Compound & Space group & System & Functional & Average volume per atom [Å³/atom] \\
\hline
tetragonal Pb$_3$CdSSe$_3$ & P4mm & (001) plane strained biaxially by +1% & r2SCAN meta-GGA & 28 \\
TiPt3Ag2 & Cmmm & - & DFT-LDA & 15 \\
monoclinic Ag$_2$ZnSiSSe$_3$ & Cm & Cm-ordered, unlike-pair fraction 50% & HSE06 hybrid DFT & 24 \\
FeCu & P4/mmm & - & DFT (PBEsol) & 11 \\
tetragonal Ti$_4$VGa$_3$ & I4/mmm & - & HSE06 hybrid DFT & 15 \\
hexagonal Mn$_6$ZnGe & P$\bar{6}$m2 & - & MACE-MPA-0 (machine-learned potential) & 12 \\
tetragonal Y$_2$MgAl & P4/mmm & - & PET-OMat-S (machine-learned potential) & 25 \\
monoclinic GeH$_3$BCl$_5$PSn & P2$_1$/m & at 1 GPa & r²SCAN+D3(BJ) & 23 \\
Cu2MnSiS3Se & Cm & at 2.5 GPa & optPBE-vdW & 19 \\
γ-Ge3N4 & Fd-3m & -1.6% biaxial strain in the (110) plane & r2SCAN meta-GGA & 10 \\
trigonal Ni$_2$Pd$_4$Au$_3$In$_3$ & P3m1 & - & DFT (PBEsol) & 16 \\
trigonal In$_4$Al$_2$N$_5$As & P3m1 & - & r²SCAN+rVV10 & 15 \\